1. gaseous Si(NH2)(NMe2)⁺, doublet, cation of: amido(dimethylamido)silicon: ωB97X-D3(BJ) smallest silicon–nitrogen internuclear separation (central atom to ligand) 1.649 Å, largest Si–N separation between centre and ligand 1.659 Å, angle between two Si–N bonds 121 °
2. amorphous In-Ga-Zn oxide (In:Ga:Zn = 4:2:3), Zn atom (bonded to 3 O at 1.87 to 1.95 Å), defect-free, quenched sample 3: HSE06 on r2SCAN geometries (remark: such values missed their lab check; a learned potential made the glass) zinc-67 quadrupolar coupling C_Q 53.7 MHz
3. gas-phase reaction between SiF4 and SiCl2 yielding the insertion product SiCl2FSiF3: CCSD(T)//ωB97X-D3(BJ) (remark: the same calculation in ωB97M-V missed its lab check on activation energies) singlet TS enthalpy relative to isolated reactants (T = 298 K) 87.3 kJ/mol
4. RuAl (Pm-3m), in tension along [211], other stresses relaxed: r2SCAN meta-GGA (remark: run without spin, though a magnetic state lies lower at the highest stress; past the first instability in r2SCAN) smallest Christoffel matrix eigenvalue ρv² over all directions at 15% tensile strain 27.6 GPa, smallest Christoffel matrix eigenvalue ρv² over all directions at 17.5% tensile strain 17.9 GPa
5. amorphous In-Ga-Zn oxide (In:Ga:Zn = 10:1:1), In atom (neighbours O at 2.09, 2.15, 2.18, 2.25 and 2.57 Å; nearest metal In at 3.20 Å; 2.31 Å from the defect) at an O vacancy (charge +1; the missing O was bonded to 4 In; nearest metals In at 2.2 Å, In at 2.3 Å, In at 2.4 Å and In at 2.7 Å): r2SCAN meta-GGA (remark: a learned potential made the glass; it may ionize in a larger cell; this form is never the stable one in HSE06) local s spin magnetization inside the PAW sphere 0.018 electrons, atomic p spin population (PAW sphere) 0.007 electrons, d-orbital spin population in the atom's PAW sphere 0.002 electrons
6. Ta (Im-3m, No. 229), Cl in an interstitial position, most stable site, Cl next to 6 Ta, Cl taken from Cl2 gas: r2SCAN meta-GGA (remark: not checked against measurements) heat of solution without zero-point correction 1.45 eV, heat of solution with zero-point correction 1.51 eV
7. amorphous form of In2O3, In atom (bonded to 4 O; to 5 O without the defect; 2.39 Å from the defect) at an O vacancy holding one H (charge +1; as H on metal; the missing O was bonded to 3 In; nearest metals In at 1.9 Å, In at 2.3 Å, In at 2.4 Å, In at 3.4 Å and In at 4.0 Å): r2SCAN meta-GGA (remark: such values missed their lab check, which had only other elements; a learned potential made the glass) ¹¹⁵In quadrupolar coupling constant C_Q 247 MHz, quadrupolar asymmetry parameter η_Q 0.43
8. isolated system of one neutral ruthenium atom and one neutral iodine atom, lowest electronic state found, relative to the separate atoms: scalar-relativistic CCSD(T) (remark: not checked against measurements) E_int at R = 0.35 Å 8850.8 eV, E_int at R = 0.4 Å 6109.2 eV, E_int at R = 0.45 Å 4415.7 eV, E_int at R = 0.5 Å 3288.0 eV, E_int at R = 0.6 Å 1879.0 eV, E_int at R = 0.7 Å 1084.0 eV
9. ligand exchange reaction [CoCl2(H2O)4]⁺ + Cl⁻ → [CoCl3(H2O)3] + H2O in water: PBE0-D3(BJ)/SMD//B3LYP-D4 with no outer waters (remark: the same calculation in ωB97M-V/SMD missed its lab check; the method's mean absolute error on like measurements is 8.8 log units; a closed shell was kept, though an open one is lower) log10 K_assoc at T = 25 °C 10.2
10. 2H-WSe2, F on the Se site: HSE06 hybrid DFT (remark: unreliable, as a larger cell changes the relaxation energy greatly; this method missed its lab check on levels) mean energy of the phonons coupled to electron capture by a center of charge +1 20 meV
11. gaseous CoCl(NH2)⁻, triplet, anion of: amidochlorocobalt: ωB97X-D3(BJ) distance between Co and Cl 2.198 Å, distance between Co and N 1.883 Å, Cl–Co–N interatomic angle 175 °
12. anatase TiO2 with 4 Al for Ti and 2 O vacancies in 16 formula units, lowest arrangement found, stress-free, space group P-1, the ideal anatase cell's axes a ≤ b: DFT-LDA (remark: the same calculation in r2SCAN+rVV10 missed its lab check; a lower form of the anatase cell exists) ω_soft (E ∥ a) 301 1/cm, soft-mode wavenumber along b 325 1/cm, soft-mode frequency along the c axis 325 1/cm, proportion of the ionic dielectric response along a arising from the soft phonon 0.10, soft-mode fraction of the ionic dielectric constant along b 0.17, soft-mode dielectric strength normalised to the sum over all polar phonons (E ∥ c) 0.12
13. the gas-phase reaction GeH3(NiPr2) → GeH2 + HNiPr2: transition-state theory on ωB97M(2)//PBE0-D3(BJ) (remark: not checked against measurements) log10 of the first-order rate coefficient at the high-pressure limit, in s⁻¹, at 200 °C -10.8, log10 of the first-order rate coefficient at the high-pressure limit, in s⁻¹, at 300 °C -6.6, log10 of the first-order rate coefficient at the high-pressure limit, in s⁻¹, at 400 °C -3.7
14. Ge, substitutional vanadium, charge -1, 2 unpaired electrons, no free-carrier scattering: HSE06 (partly with r2SCAN force constants) + T-matrix and Boltzmann transport (remark: the same calculation in r2SCAN missed its lab check on dopants that give free carriers; leaves out scattering by the defect's spin or reorientation; from a small supercell, whose images affect the defect strongly) κ_L at 300 K with 1 × 10¹⁷ defects/cm³ 66.4 W/m·K, κ_lat(300 K) at a defect concentration of 1×10¹⁸ cm⁻³ 65.6 W/m·K, lattice thermal conductivity κ_l (300 K, 1e19 defects/cm³) 59.5 W/m·K, κ_L at 300 K with 1 × 10²⁰ defects/cm³ 40.3 W/m·K, lattice thermal conductivity at 300 K for a defect concentration of 1 × 10²¹ cm⁻³ 17.3 W/m·K
15. atomic O adsorbed on Mo(110) precovered with 10.7 O per nm², 1.12 nm² cell: optB88-vdW//rev-vdW-DF2 (remark: the same calculation in rev-vdW-DF2 missed its lab check on clean surfaces; the layer has a lower arrangement that the search missed) formation energy (reference species: H2O(g), H2(g)) -1.37 eV, change in E_ads with respect to the pristine surface (positive = less strongly bound) 0.54 eV
16. Ge DB with Ge_2O backbonding near the GeO2/Ge(001) interface, 0.9 Å into the Ge from interface 1, total charge 0, reaction: Ge-H + H2O → Ge-OH + H2: RPBE + transition-state theory with a kT/h prefactor (remark: one path at one site in one model; an end point may not be fully relaxed; more than one step, with one saddle converged; the products have a lower arrangement; not checked against measurements) log10 of the ZPE-corrected reverse rate constant in s⁻¹ at 125 °C 8.2, log10 of the ZPE-corrected reverse rate constant in s⁻¹ at 400 °C 10.4
17. [Pt(C5H7O2)(H2O)2]+ in water, square planar, singlet, ligand bound by 2 carbonyl O; ligand, in any protonation state: acetylacetonate: ωB97M-V/SMD//B3LYP-D4 with no outer waters IAO partial charge of Pt 0.92 e, intrinsic atomic orbital charge on the acetylacetonate ligand -0.34 e, mean IAO charge of the aqua ligands 0.21 e, IAO charge on the most positive H 0.453 e
18. Ti(CH3CH(CH3)O)4(NH3) adsorbed on N/Ti-terminated TiN(100): rev-vdW-DF2 intramolecular Ti–N bond length of the adsorbed species 2.31 Å
19. Si, Mn in an interstitial position, net spin 5 μB at charge +2 and 4 μB at charge +1: HSE06 hybrid DFT (remark: such values missed their lab check) emission FWHM at 0 K for hole capture in charge state +1 0.12 eV
20. clean NiAl(110) surface, surface Ni atom (bonded to 6 Al and 3 Ni, and to N of the adsorbate; level with the adsorbate-free surface's top heavy atom) beside intact adsorbed benzotriazole, coverage 1.08 per nm²: r2SCAN+rVV10 d_min(Ni–Al) 2.43 Å, longest Ni–Al bond length 2.68 Å, shortest Ni-Ni bond distance 2.81 Å, longest Ni–Ni bond length 2.90 Å, bond length between surface Ni and adsorbate N 1.91 Å
21. InGaZnO4 quenched into the amorphous state at 270 K ps⁻¹, O atom (bonded to 1 In, 1 Ga and 2 Zn; 2.80 Å from the defect) at an O vacancy (charge 0; the missing O was bonded to 2 Ga and 1 Zn; nearest metals Zn at 1.6 Å, Ga at 1.8 Å, Ga at 1.8 Å, Zn at 3.2 Å and In at 3.4 Å): LAK on r2SCAN geometries (remark: such values missed their lab check; a learned potential made the glass) nuclear quadrupole coupling constant C_Q of ¹⁷O 2.34 MHz
22. HCl-dosed β-Si3N4(0001) with 6.0 nm⁻² NH2 and 6.0 nm⁻² NH, at HCl coverage 5.3 nm⁻², 1.50 nm² cell: RPBE//r2SCAN+rVV10 vacuum level shift relative to the unmodified surface, referenced to the electrostatic potential deep in the slab 1.44 eV
23. bare Cu(111), C atom (in CH3Zn; bonded to 3 H and Zn) of reacted ZnMe2 (split into CH3Zn (on Cu) and CH3 (on Cu)), coverage 1.14 per nm²: r2SCAN on r2SCAN+rVV10 geometries (remark: other products may be lower) Bader charge on C in the ground state -0.38 e
24. indium-doped Al0.75Sc0.25N, hexagonal BN-like polymorph with planarity enforced, 8.33% cation-site doping, stress-free, one quasi-random Al32Sc12In4N48 cell: r2SCAN meta-GGA (remark: not checked against measurements) relative energy (wurtzite phase = 0) 159.1 meV per formula unit